formula	case	method	remark	ΔE_onset (O K-edge XAS, relative to the same atom without the defect) [eV]	defect-induced shift of the same atom's O K-edge absorption centroid [eV]
amorphous InGaZnO4 of low density (5.53 g/cm³)	O atom (neighbours Ga at 1.91 Å (which has 4 O), Zn at 1.98 Å (4 O), Zn at 2.06 Å (4 O), In at 2.27 Å (5 O); 2.33 Å from the defect) at an O vacancy (charge +2; the missing O was bonded to 1 Ga and 2 Zn; nearest metals Zn at 2.2 Å, Ga at 2.3 Å, Zn at 2.5 Å, Zn at 3.1 Å and Ga at 3.7 Å)	r2SCAN with half a core hole	such values missed their lab check; a learned potential made the glass	0.21	-0.27
In-Ga-Zn oxide (amorphous, 1:3:2 metal atomic ratio)	O atom (neighbours Ga at 1.81 Å (which has 4 O), In at 2.11 Å (5 O), In at 2.34 Å (5 O); 2.06 Å from the defect) at an O vacancy (charge +2; the missing O was bonded to 1 In, 1 Ga and 1 Zn; nearest metals Zn at 1.7 Å, Ga at 2.0 Å, In at 2.3 Å, Ga at 2.6 Å and Ga at 2.8 Å)	r2SCAN with a full core hole	such values missed their lab check; a learned potential made the glass	-0.01	-0.20
amorphous In-Ga-Zn oxide (In:Ga:Zn = 5:1:3)	O atom (of a hydroxyl; neighbours In at 2.18 Å (which has 6 O), In at 2.20 Å (5 O), Zn at 2.33 Å (5 O); H at 0.983 Å; 0.98 Å from the defect) at interstitial H (charge +1; as a hydroxyl; nearest metals In at 2.5 Å, In at 2.7 Å, Zn at 2.8 Å, In at 2.9 Å and In at 3.0 Å)	LAK with a full core hole on r2SCAN geometries	such values missed their lab check; a learned potential made the glass	1.99	0.97
amorphous In-Ga-Zn oxide (In:Ga:Zn = 2:1:1)	O atom (neighbours Zn at 1.99 Å (which has 4 O), In at 2.08 Å (5 O), In at 2.08 Å (5 O); 2.75 Å from the defect) at an O vacancy (charge 0; the missing O was bonded to 1 In and 2 Ga; nearest metals Ga at 1.6 Å, Ga at 1.6 Å, In at 2.1 Å, Zn at 3.2 Å and In at 3.2 Å)	r2SCAN with half a core hole	such values missed their lab check; a learned potential made the glass	-0.54	-0.26
In-Ga-Zn oxide (amorphous, 3:1:1 metal atomic ratio)	O atom (neighbours Ga at 1.89 Å (which has 5 O), In at 2.03 Å (4 O), In at 2.17 Å (5 O); 2.61 Å from the defect) at an O vacancy (charge +2; the missing O was bonded to 4 In; nearest metals In at 2.4 Å, Ga at 2.4 Å, In at 2.6 Å, In at 2.7 Å and In at 2.7 Å)	LAK with a full core hole on r2SCAN geometries	such values missed their lab check; a learned potential made the glass; the structure isn't a minimum in HSE06	-0.06	-0.18
In-Ga-Zn oxide (amorphous, 2:2:1 metal atomic ratio)	O atom (of a hydroxyl; neighbours Ga at 1.86 Å (which has 4 O), In at 2.31 Å (6 O), Zn at 2.39 Å (5 O); H at 0.973 Å; 0.97 Å from the defect) at interstitial H (charge +1; as a hydroxyl; nearest metals Ga at 2.4 Å, In at 2.5 Å, Zn at 2.8 Å, Ga at 2.9 Å and In at 3.4 Å)	LAK with a full core hole on r2SCAN geometries	such values missed their lab check; a learned potential made the glass	1.99	0.82
amorphous In-Ga-Zn oxide (In:Ga:Zn = 1:1:4)	O atom (neighbours Ga at 1.85 Å (which has 4 O), Zn at 1.99 Å (4 O), Zn at 2.06 Å (4 O), Zn at 2.40 Å (4 O); 2.82 Å from the defect) at an O vacancy (charge 0; the missing O was bonded to 2 Ga and 1 Zn; nearest metals Ga at 1.4 Å, Ga at 1.6 Å, Zn at 1.7 Å, Ga at 3.1 Å and Ga at 3.5 Å)	r2SCAN with half a core hole	such values missed their lab check; a learned potential made the glass	-0.27	-0.19
amorphous In2O3 (a-In2O3)	O atom (neighbours In at 2.10 Å (which has 5 O), In at 2.17 Å (5 O), In at 2.27 Å (5 O), In at 2.39 Å (6 O); 2.72 Å from the defect) at an O vacancy (charge 0; the missing O was bonded to 4 In; nearest metals In at 2.0 Å, In at 2.0 Å, In at 2.4 Å, In at 2.7 Å and In at 4.0 Å)	LAK with a full core hole on r2SCAN geometries	such values missed their lab check; a learned potential made the glass; it may ionize in a larger cell	-0.16	-0.24
amorphous In-Ga-Zn oxide (In:Ga:Zn = 1:3:6)	O atom (of a hydroxyl; neighbours Ga at 1.99 Å (which has 4 O), Zn at 2.03 Å (4 O), Zn at 2.15 Å (4 O); H at 0.969 Å; 0.97 Å from the defect) at interstitial H (charge +1; as a hydroxyl; nearest metals Ga at 2.4 Å, Zn at 2.4 Å, Zn at 2.6 Å, Ga at 3.2 Å and Zn at 3.4 Å)	LAK with a full core hole on r2SCAN geometries	such values missed their lab check; a learned potential made the glass	1.36	0.68
In-Ga-Zn oxide (amorphous, 4:2:3 metal atomic ratio)	O atom (of a hydroxyl; neighbours Zn at 2.09 Å (which has 5 O), In at 2.18 Å (6 O), In at 2.34 Å (6 O); H at 0.994 Å; 0.99 Å from the defect) at interstitial H (charge +1; as a hydroxyl; nearest metals Zn at 2.3 Å, In at 2.6 Å, In at 2.6 Å, Zn at 2.6 Å and In at 3.0 Å)	r2SCAN with a full core hole	such values missed their lab check; a learned potential made the glass; the structure isn't a minimum in HSE06; includes a lasting rearrangement of the glass	1.61	0.88
In-Ga-Zn oxide (amorphous, 5:1:6 metal atomic ratio)	O atom (neighbours Ga at 1.91 Å (which has 4 O), Zn at 2.01 Å (4 O), In at 2.26 Å (5 O), In at 2.28 Å (5 O); 2.14 Å from the defect) at an O vacancy (charge +2; the missing O was bonded to 1 In, 1 Ga and 2 Zn; nearest metals Zn at 2.0 Å, Ga at 2.1 Å, In at 2.3 Å, Zn at 2.8 Å and Zn at 3.0 Å)	r2SCAN with half a core hole	such values missed their lab check; a learned potential made the glass	-0.33	-0.12
amorphous InGaO_x (In/Ga = 3/1)	O atom (neighbours Ga at 1.86 Å (which has 4 O), In at 2.09 Å (6 O), In at 2.15 Å (6 O); 3.41 Å from the defect) at an O vacancy (charge +2; the missing O was bonded to 3 In and 1 Ga; nearest metals In at 2.4 Å, In at 2.4 Å, In at 2.7 Å, Ga at 3.0 Å and Ga at 3.5 Å)	r2SCAN with a full core hole	such values missed their lab check; a learned potential made the glass; includes a lasting rearrangement of the glass	-0.35	0.24
In-Ga-Zn oxide (amorphous, 1:2:1 metal atomic ratio)	O atom (neighbours Ga at 1.84 Å (which has 4 O), Ga at 1.89 Å (4 O), In at 2.17 Å (5 O); 2.66 Å from the defect) at an O vacancy (charge 0; the missing O was bonded to 3 Ga; nearest metals Ga at 1.6 Å, Ga at 1.6 Å, Ga at 2.4 Å, Ga at 3.2 Å and Zn at 3.4 Å)	r2SCAN with a full core hole	such values missed their lab check; a learned potential made the glass	-0.23	0.06
In-Ga-Zn oxide (amorphous, 4:1:1 metal atomic ratio)	O atom (neighbours Ga at 1.87 Å (which has 5 O), In at 2.10 Å (6 O), In at 2.10 Å (5 O); 2.39 Å from the defect) at an O vacancy (charge +2; the missing O was bonded to 3 In and 1 Zn; nearest metals In at 2.4 Å, In at 2.4 Å, In at 2.5 Å, Zn at 2.5 Å and Zn at 3.2 Å)	r2SCAN with a full core hole	such values missed their lab check; a learned potential made the glass	-0.22	0.22
amorphous InZnO_x (In/Zn = 1/1)	O atom (neighbours Zn at 2.01 Å (which has 4 O), In at 2.07 Å (4 O), In at 2.20 Å (6 O); 2.69 Å from the defect) at an O vacancy (charge +2; the missing O was bonded to 2 In and 2 Zn; nearest metals Zn at 2.1 Å, In at 2.3 Å, In at 2.5 Å, Zn at 3.0 Å and Zn at 3.1 Å)	r2SCAN with half a core hole	such values missed their lab check; a learned potential made the glass	-0.35	-0.61
amorphous Ga2O3 (a-Ga2O3)	O atom (neighbours Ga at 1.85 Å (which has 4 O), Ga at 1.88 Å (4 O), Ga at 1.92 Å (4 O); 2.38 Å from the defect) at an O vacancy (charge +2; the missing O was bonded to 3 Ga; nearest metals Ga at 2.4 Å, Ga at 2.4 Å, Ga at 3.0 Å, Ga at 3.2 Å and Ga at 3.5 Å)	LAK with a full core hole on r2SCAN geometries	such values missed their lab check; a learned potential made the glass; includes a lasting rearrangement of the glass	0.02	-0.53
amorphous InZnO_x (In/Zn = 1/3)	O atom (neighbours Zn at 1.95 Å (which has 3 O), Zn at 1.98 Å (4 O), In at 2.09 Å (5 O), In at 2.13 Å (6 O); 2.78 Å from the defect) at an O vacancy (charge 0; the missing O was bonded to 2 In and 2 Zn; nearest metals Zn at 1.6 Å, In at 2.0 Å, Zn at 2.2 Å, In at 2.6 Å and Zn at 2.7 Å)	r2SCAN with half a core hole	such values missed their lab check; a learned potential made the glass; it may ionize in a larger cell	-0.77	-0.15
amorphous InGaO_x (In/Ga = 1/1)	O atom (of a hydroxyl; neighbours Ga at 1.88 Å (which has 4 O), Ga at 2.12 Å (5 O), In at 2.39 Å (6 O); H at 0.999 Å; 1.0 Å from the defect) at interstitial H (charge +1; as a hydroxyl; nearest metals Ga at 2.3 Å, Ga at 2.3 Å, Ga at 2.5 Å, Ga at 2.9 Å and In at 3.2 Å)	LAK with a full core hole on r2SCAN geometries	such values missed their lab check; a learned potential made the glass	1.45	0.93
In-Ga-Zn oxide (amorphous, 10:1:1 metal atomic ratio)	O atom (neighbours Ga at 1.90 Å (which has 4 O), In at 2.09 Å (5 O), In at 2.29 Å (6 O), In at 2.29 Å (4 O); 2.69 Å from the defect) at an O vacancy (charge 0; the missing O was bonded to 3 In; nearest metals In at 2.0 Å, In at 2.1 Å, In at 2.3 Å, In at 2.9 Å and Zn at 3.2 Å)	r2SCAN with half a core hole	such values missed their lab check; a learned potential made the glass; it may ionize in a larger cell	-1.02	-0.44
In-Ga-Zn oxide (amorphous, 2:1:2 metal atomic ratio)	O atom (of a hydroxyl; neighbours Zn at 2.11 Å (which has 4 O), In at 2.28 Å (5 O), In at 2.48 Å (5 O); H at 0.982 Å; 0.98 Å from the defect) at interstitial H (charge +1; as a hydroxyl; nearest metals In at 2.5 Å, Zn at 2.7 Å, In at 2.8 Å, Ga at 2.9 Å and In at 3.1 Å)	r2SCAN with a full core hole	such values missed their lab check; a learned potential made the glass	1.63	0.88
In-Ga-Zn oxide (amorphous, 1:1:2 metal atomic ratio)	O atom (of a hydroxyl; neighbours Ga at 1.88 Å (which has 4 O), Zn at 2.04 Å (4 O); H at 0.981 Å; 0.98 Å from the defect) at interstitial H (charge +1; as a hydroxyl; nearest metals Ga at 2.3 Å, Zn at 2.4 Å, Ga at 2.7 Å, Zn at 2.9 Å and Ga at 3.6 Å)	r2SCAN with half a core hole	such values missed their lab check; a learned potential made the glass	1.90	0.86